* monoclinic HfO₂(-111) fluorinated to 18.3 F atoms/nm², C atom (bonded to 3 H and C) of intact adsorbed acetic acid, surface coverage 0.76 nm⁻²: r2SCAN+rVV10 (remark: the surface is metastable, as it has a lower form; a bond of the surface opens) internuclear distance of the carbon-hydrogen bond 1.09 Å, length of the C–C bond 1.48 Å, height z (z = 0 at the top heavy atom of the adsorbate-free surface) 2.0 Å
* dehydrated a-SiO₂ surface carrying free OH groups (1.4 per nm²) alongside strained, exposed Si atoms, C atom (bonded to 2 H, C and N; one of 2 alike) of intact adsorbed SiMe3(NEt2), surface coverage 0.69 nm⁻²: r2SCAN+rVV10 (remark: one small patch, and a learned potential made the glass; the surface is metastable, as it has a lower form) internuclear distance of the carbon-hydrogen bond 1.09 Å, length of the C–C bond 1.52 Å, internuclear distance of the carbon-nitrogen bond 1.52 Å, height z (z = 0 at the top heavy atom of the adsorbate-free surface) 0.7 Å
* bare Ru(0001) slab, C atom (in C2H6Si; bonded to 3 H and Si) of the adsorbed product of the step SiMe3* → SiMe2* + Me* (earlier: SiMe3(NMe2) dissociates at its bond to NMe2), surface coverage 0.99 nm⁻²: r2SCAN+rVV10 (remark: the product may have lower forms) internuclear distance of the carbon-hydrogen bond 1.09 Å, internuclear distance of the carbon-silicon bond 1.89 Å, height z (z = 0 at the top heavy atom of the adsorbate-free surface) 3.6 Å
* Si(100)-(2×1), with one OH and one H on each dimer, and every OH on the same side of the row, C atom (in C2H4O; bonded to 3 H and C) of reacted MeCHO (inserted into a surface Si-Si bond), coverage 0.85 per nm²: r2SCAN+rVV10 (remark: other products may be lower) internuclear distance of the carbon-hydrogen bond 1.09 Å, length of the C–C bond 1.52 Å, height z (z = 0 at the top heavy atom of the adsorbate-free surface) 1.3 Å
* amorphous Al2O3 with 7.2 OH per nm², C atom (bonded to 2 H, C and Al; C-C 1.54 Å, C-Al 2.02 Å) of intact adsorbed AlEt3, coverage 0.90 per nm²: r2SCAN+rVV10 (remark: one small patch, and a learned potential made the glass; the surface is metastable, as it has a lower form) internuclear distance of the carbon-hydrogen bond 1.10 Å, height z (z = 0 at the top heavy atom of the adsorbate-free surface) 0.4 Å